{"compound": "YClBr2", "space_group": "C2/m", "system": "sheet, 3 layers", "method": "r²SCAN+D3(BJ)", "CBM depth below vacuum [eV]": 3.40}